{"compound": "La6Ag5Al", "system": "(010) film, about 8 Å thick ({110} on the underlying cubic axes), with Mg for the outermost Ag", "method": "HSE06", "remark": "doubtful", "DOS within ~0.2 eV of EF [states/eV per atom]": 0.930}
{"compound": "ordered Mg0.25Zn0.75S0.5Se0.5", "space_group": "R3m", "system": "neutral Se on the S site (next to 1 Mg and 3 Zn), 32-atom cell, from the pure elements", "method": "SevenNet-l3i5+D3(BJ) (machine-learned potential)", "formation energy E_f [eV]": 0.40}
{"compound": "La2YSb2", "space_group": "P4/mbm", "method": "r²SCAN", "DOS within ~0.4 eV of EF [states/eV per atom]": 0.821}
{"compound": "Li2CuAs", "space_group": "P-3m1", "system": "neutral Cu vacancy, 32-atom cell, from the pure elements", "method": "HSE06", "remark": "doubtful: it includes the strain energy of another functional's geometry", "formation energy E_f [eV]": 0.61}
{"compound": "ZrAuCu", "space_group": "P-6m2", "system": "(11-20) surface, 8.9 Å film", "method": "r²SCAN", "surface energy per unit area [J/m^2]": 1.94}
{"compound": "zinc-blende magnesium telluride", "system": "As-for-Te substitution, 1 in 16", "method": "PET-OMat-S (machine-learned potential)", "substitution energy E_sub [eV]": 1.30}
{"compound": "La5GeSe4", "space_group": "I4/m", "system": "neutral La vacancy (next to 1 Ge and 5 Se), 30-atom cell, from the pure elements", "method": "r2SCAN+SOC", "remark": "doubtful: it includes the strain energy of another functional's geometry", "formation energy E_f [eV]": 2.76}
{"compound": "VRuIrGa", "space_group": "F-43m", "method": "r²SCAN", "magnetic moment [μ_B/atom]": 0.25}
{"compound": "Na2NiPbO4", "space_group": "P2/m", "method": "PBEsol", "bulk modulus B0 [GPa]": 98}
{"compound": "PdZn5 (110)", "space_group": "Amm2", "system": "7.0 Å film", "method": "rev-vdW-DF2", "work function φ [eV]": 4.72}
{"compound": "L21 GdPd2In", "method": "HISS", "DOS within ~0.2 eV of EF [states/eV per atom]": 0.448, "spin polarisation in the vicinity of the Fermi level [%]": -5.71, "largest on-site spin moment [Bohr magnetons]": 7.117}
{"compound": "Cs2Fe2I5Br", "space_group": "Cm", "method": "PBEsol", "magnetic moment [μ_B/atom]": 0.80}
{"compound": "4Hb-tantalum diselenide", "space_group": "P63/mmc", "system": "Y-for-Ta substitution (site 2 of 2), 1 in 12", "method": "r2SCAN+rVV10", "substitution energy E_sub [eV]": -0.97}
{"compound": "MgCr5Se8", "space_group": "I-4m2", "system": "Mo-for-Cr substitution (4-fold site), 1 in 10", "method": "PBEsol", "total magnetic moment per cell [Bohr magnetons]": 31.98, "largest on-site spin moment [Bohr magnetons]": 3.600}
{"compound": "cadmium metastannate (11-20)", "space_group": "R3c", "system": "8.3 Å film", "method": "HSE06", "ionization energy [eV]": 7.45}
{"compound": "BaAgSbSe3", "space_group": "P21/m", "system": "Pb-for-Sb substitution, 1 in 4", "method": "PBEsol", "substitution energy E_sub [eV]": -0.07}